DFT results

compound; space group; functional; remark; formation energy from the elements [eV per atom]; experimental value
RbAgI2; P-3m1; PBE; -; -0.9; -
nickel aluminate spinel; -; PBEsol; -; -2.4; formation enthalpy -1920.5 kJ/mol (cubic, 298 K)
BAl7N8; P3m1; PET-OMAD-S (machine-learned potential); -; -1.3; -
InTaSe4; P2/m; PBEsol; doubtful: it includes the strain energy of another functional's geometry; -0.5; -
Cd4Te3S; Cm; LDA; -; -0.4; -
CdZnS2; P3m1; PET-MAD-S 1.6 (machine-learned potential); -; -0.9; -
AuCuO; Cmme; MACE-MPA-0 (machine-learned potential); doubtful: it relaxed to a cell whose proportions differ from the given one's by over 8%; -0.3; -
TlMn3VO6; Cm; PBE+U; -; -1.9; -